compound & space group & case & functional & remark & result \\
\hline
beta-Si3N4 & P6_3/m & Tc incorporated on the Si sublattice, charge -2, spin 1/2, about C1 symmetry, nucleus: Tc with 5 N at 1.96 to 2.45 Å, part of the defect and with the most spin & hybrid DFT (HSE06) & - & spin-up minus spin-down electron count in the atom's Voronoi cell 0.732 electrons; PAW-sphere s spin population of the atom 0.003 electrons; Np↑ − Np↓ in the atom's PAW sphere 0.018 electrons; Nd↑ − Nd↓ in the atom's PAW sphere 0.636 electrons \\
zircon-type HfSiO4 & - & P incorporated on the Si sublattice neighboring Y incorporated on the Hf sublattice, charge +1, spin 1/2, about Cs symmetry, nucleus: O with 1 Si at 1.60 Å and 2 Hf at 2.13 to 2.29 Å, 2.67 Å from the atom with the most spin, mean of 2 alike & r2SCAN on HSE06 geometries & - & spin-up minus spin-down electron count in the atom's Voronoi cell 0.058 electrons \\
4H-SiC & P6_3mc & S incorporated on the Si sublattice, 4H polytype, charge -1, spin 1/2, on the quasi-cubic site of Si, about Cs symmetry, nucleus: Si with 4 C at 1.88 to 1.89 Å, 3.47 Å from the atom with the most spin, mean of 2 alike & hybrid DFT (HSE06) & - & spin-up minus spin-down electron count in the atom's Voronoi cell 0.002 electrons; PAW-sphere s spin population of the atom 0.002 electrons \\
alpha-Al2O3 & R-3c & Pt on Al's site, charge +2, spin 1/2, about C1 symmetry, nucleus: Pt with 6 O at 1.90 to 1.98 Å, part of the defect and with the most spin & hybrid DFT (HSE06) & - & spin-up minus spin-down electron count in the atom's Voronoi cell 0.372 electrons; PAW-sphere s spin population of the atom 0.001 electrons; Np↑ − Np↓ in the atom's PAW sphere 0.001 electrons; Nd↑ − Nd↓ in the atom's PAW sphere 0.368 electrons \\
rutile SnO2 & - & Ni incorporated on the Sn sublattice, charge -2, spin 1, about D2h symmetry, nucleus: Sn with 6 O at 1.99 to 2.09 Å, 3.67 Å from the atom with the most spin, mean of 4 alike & hybrid DFT (HSE06) & - & spin-up minus spin-down electron count in the atom's Voronoi cell 0.002 electrons; PAW-sphere s spin population of the atom 0.001 electrons; Np↑ − Np↓ in the atom's PAW sphere 0.001 electrons; Nd↑ − Nd↓ in the atom's PAW sphere 0.001 electrons \\
zinc-blende InP & F-43m & Au on In's site, charge +1, spin 3/2, about Td symmetry, nucleus: Au with 4 P at 2.45 to 2.46 Å, part of the defect and with the most spin & DD-PBE0 on HSE06 geometries & the ground state is unsure & spin-up minus spin-down electron count in the atom's Voronoi cell 0.436 electrons \\
zinc-blende GaAs & - & B incorporated on the Ga sublattice neighboring a missing Ga atom, charge -1, spin 1, about Cs symmetry, nucleus: Ga with 4 As at 2.44 to 2.50 Å, 4.32 Å from the atom with the most spin, mean of 2 alike & DD-PBE0 on HSE06 geometries & - & spin-up minus spin-down electron count in the atom's Voronoi cell 0.010 electrons \\
diamond cubic Si & - & Se substitutional neighboring a H interstitial, charge 0, spin 1/2, about C3v symmetry, nucleus: Si with 4 Si at 2.35 to 2.36 Å, 5.84 Å from the atom with the most spin, mean of 3 alike & hybrid DFT (HSE06) & the cell is far too small for this state & spin-up minus spin-down electron count in the atom's Voronoi cell 0.004 electrons; PAW-sphere s spin population of the atom 0.002 electrons; Np↑ − Np↓ in the atom's PAW sphere 0.001 electrons \\
ordered Hf0.5Zr0.5O2 & Pc & Fe incorporated on the Hf sublattice, polar orthorhombic phase, Hf and Zr in alternate (001) planes, charge +1, spin 5/2, about C1 symmetry, nucleus: Zr with 7 O at 2.03 to 2.25 Å, 3.31 Å from the atom with the most spin & r2SCAN on HSE06 geometries & a lower, rearranged state exists & spin-up minus spin-down electron count in the atom's Voronoi cell 0.004 electrons \\
monoclinic HfO2 & - & Nb incorporated on the Hf sublattice neighboring Si incorporated on the Hf sublattice, charge -1, spin 1, about C1 symmetry, nucleus: Hf with 7 O at 2.04 to 2.27 Å, 3.3 Å from the atom with the most spin & hybrid DFT (HSE06) & - & spin-up minus spin-down electron count in the atom's Voronoi cell 0.004 electrons; Nd↑ − Nd↓ in the atom's PAW sphere 0.003 electrons \\
α-quartz SiO2 & - & Hf incorporated on the Si sublattice neighboring Hf incorporated on the Si sublattice, charge -1, spin 1/2, about C1 symmetry, nucleus: Si with 4 O at 1.58 to 1.63 Å, 5.15 Å from the atom with the most spin & PBEsol on HSE06 geometries & - & spin-up minus spin-down electron count in the atom's Voronoi cell 0.005 electrons \\
zinc-blende Si0.5Ge0.5 & - & Ni incorporated on the Si sublattice, an ordered alloy, charge -1, spin 1/2, about Cs symmetry, nucleus: Ge with 4 Si at 2.40 Å, 6.1 Å from the atom with the most spin, mean of 2 alike & PBEsol on HSE06 geometries & not the lowest state that a search found; not HSE06's ground state & spin-up minus spin-down electron count in the atom's Voronoi cell 0.025 electrons \\